- Y3Fe2B2N3 in I4/mmm, #139: r²SCAN density of electronic states g(E) within roughly 0.2 eV on either side of the Fermi level 0.230 states/eV per atom, spin polarization P close to the Fermi level -9.35 %, largest on-site spin moment 1.688 μ_B